Simulation summary

Crystal; Symmetry; Theory; Result
AgAu2Na; P4/mmm; r2SCAN meta-GGA; computed bandgap 0.00 eV
MgNaO4P; I-4; r2SCAN meta-GGA; "ρ_calc 2.45 g/cc; decomposition energy ΔEd (compound minus competing phases) 81 meV/atom; cohesive energy per atom 5.13 eV/atom"